Simulation summary

MnPtZn2 (I4/mmm), P = 3 GPa by HISS -> total magnetic moment per atom 1.12 μ_B/atom
Ca2CoNi3 (C2/m), +3.6% axial strain in the [010] direction by PBEsol -> total magnetic moment per atom 0.00 μ_B/atom
Rb2LiMnH6 (P-3m1) by PBEsol -> total magnetic moment per atom 0.20 μ_B/atom
Nb4Mo3Co2 (P-3m1) by HSE06 -> total magnetic moment per atom 0.42 μ_B/atom
CrO (P-62m) by PBEsol (remark: not the ground state) -> total magnetic moment per atom 1.07 μ_B/atom
Cr3Ni5 (Cmmm) by PBEsol (remark: doubtful) -> total magnetic moment per atom 0.25 μ_B/atom
Ce2Ir3PdSi4 (P-4m2) by HSE06 -> total magnetic moment per atom 0.19 μ_B/atom
Na2PdNiO4 (P2/m), ferromagnetic alignment by mBEEF -> total magnetic moment per atom 0.25 μ_B/atom
CrPt9Ag2 (P4/mmm), AFM stacking of FM (100) layers by PBEsol -> total magnetic moment per atom 0.00 μ_B/atom
NbTi2O6 (P-31m) by mBEEF -> total magnetic moment per atom 0.11 μ_B/atom
O (P42/mnm), at 2 GPa by sX-LDA -> total magnetic moment per atom 1.00 μ_B/atom
TaCo5Zn4 (P4/mmm) by PBEsol+SOC -> total magnetic moment per atom 0.26 μ_B/atom
BaCaMn8As4 (P2/m) by r2SCAN (remark: doubtful: the cells may be in different spin or electronic states, so their differences needn't come from the stated change) -> total magnetic moment per atom 2.36 μ_B/atom
tetrataenite (FeNi), P = 2 GPa by LDA -> total magnetic moment per atom 1.55 μ_B/atom [observed: Fe0.5Ni0.5 (alloy, Fm-3m) at ambient pressure: saturation moment per atom 1.56 μB (single crystal, 300 K, disordered, volume magnetization)]
Na2LiFeH6 (P-3m1), spins up-up-down by r2SCAN -> total magnetic moment per atom 0.03 μ_B/atom
TaFe2 (Fd-3m) by WC -> total magnetic moment per atom 0.89 μ_B/atom
Mn4Se2STe (I-42m), at the lattice parameters of Zn4Se2STe by r2SCAN -> total magnetic moment per atom 2.49 μ_B/atom
K2FeSe2 (Ibam) by HSE06 -> total magnetic moment per atom 0.80 μ_B/atom
CrAs (I41md), at the lattice parameters of VAs by r2SCAN -> total magnetic moment per atom 1.48 μ_B/atom [observed: CrAs (zincblende, F-43m): saturation moment per atom 1.5 μB (film, 300 K, epitaxial on GaAs(001), field in plane, SQUID magnetometry)]
VS2 (Fmm2) by TPSS -> total magnetic moment per atom 0.31 μ_B/atom
MnPd2 (Cmcm) by MS-PBEl (remark: not the ground state) -> total magnetic moment per atom 1.54 μ_B/atom
Fe2CoPd9 (P4/mmm) by r2SCAN -> total magnetic moment per atom 1.00 μ_B/atom
NpNi2Si2 (I4/mmm), (110) in-plane biaxial strain of +1.5% by PBEsol -> total magnetic moment per atom 0.00 μ_B/atom
MnI3 (P63/mcm) by vdW-DF-C09 -> total magnetic moment per atom 0.99 μ_B/atom
CsCl-type NiO by r2SCAN (remark: not the ground state) -> total magnetic moment per atom 1.00 μ_B/atom
ZrMn2Pd9 (P4/mmm) by r2SCAN -> total magnetic moment per atom 0.77 μ_B/atom
TiIrCo4 (F-43m), -1.2% axial strain in the [001] direction by MS-B86bl (remark: doubtful) -> total magnetic moment per atom 1.03 μ_B/atom
YCr2Si2 (I4/mmm), (001) in-plane biaxial strain of +2% by r2SCAN -> total magnetic moment per atom 0.00 μ_B/atom
Y2Ni3MnGe4 (P-4m2) by PBEsol -> total magnetic moment per atom 0.24 μ_B/atom
Mn3Zn11 (Immm), -3% biaxial strain in the (001) plane, other dimensions held by r2SCAN -> total magnetic moment per atom 0.74 μ_B/atom
VAu3 (P63/mmc) by PBEsol (remark: not the ground state) -> total magnetic moment per atom 0.63 μ_B/atom
SrPb3V2O8 (Amm2), at the lattice parameters of Ba3SrV2O8 by r2SCAN -> total magnetic moment per atom 0.14 μ_B/atom